{"compound": "bare Cu(110) slab", "system": "surface Cu atom (bonded to 11 Cu, and to Mo of the adsorbate; 1.1 Å below the adsorbate-free surface's top heavy atom) beside the adsorbed product of the step MoO2Cl2 → MoO2Cl* + Cl*, areal coverage of 0.93 per square nanometer", "method": "r2SCAN on r2SCAN+rVV10 geometries", "remark": "not fully relaxed in its magnetic state; the product may have lower forms", "Bader charge of Cu (ground state) [e]": -0.03, "Bader charge of Cu (with the core hole, counting its charge) [e]": 0.50}